| Formula | Symmetry | System | Theory | Remark | Result |
|---|---|---|---|---|---|
| hessite (Ag2Te) | - | - | r2SCAN meta-GGA | - | net moment 0.00 μB/atom |
| ZnAl2 | P-3m1 | - | linear response in PBEsol | - | electron-phonon coupling λ 0.48 |
| Sr2Sb2O2S3 | No. 12 | - | r²SCAN+rVV10 with independent particles and HSE06's gap, where absorption reaches 1 per μm | by direct transitions alone, 0.15 eV above the indirect gap | photon energy at which absorption reaches 1 per μm 1.77 eV |
| cesium lithium chloride (CsLi2Cl3) | No. 63 | gap: G0W0 | the Bethe-Salpeter equation (on r²SCAN's bands, from G0W0's gap) | - | calculated photon energy of the first bright exciton (counted from G0W0's gap) 7.87 eV |
| Zr2TcAl | P4/mmm | - | r2SCAN meta-GGA | - | net moment 0.00 μB/atom |
| Th2(CN2)N2 | No. 71 | - | r2SCAN meta-GGA | - | energy of formation -1.40 eV/atom |
| Y2ReTc3 intermetallic | No. 194 | - | DFT (PBEsol) | - | net moment 0.00 μB/atom |
| half-Heusler ZrPdSn | - | temperature: 300 | PET-OMAD, anharmonic (SCPH), static frequency at 300 K, on a structure that the potential relaxed and DFT didn't | - | static frequency of the lowest optical mode at Γ at 300 K by SCPH in a learned potential 171 cm⁻¹ |
| Sr3O(O2)2 | C2/m | - | r2SCAN meta-GGA | - | energy of formation -2.29 eV/atom |
| RbNi3HgS2 | R-3m | - | DFT (PBEsol) | - | energy of formation -0.47 eV/atom |
| Pb(HCO2)2 | P21/c | - | r2SCAN meta-GGA | without LO-TO splitting | top optical phonon 2992 cm-1 |
| lithium thorium chloride (Li2ThCl6) | No. 162 | - | r²SCAN+U | - | volume 24.3 Å³/atom |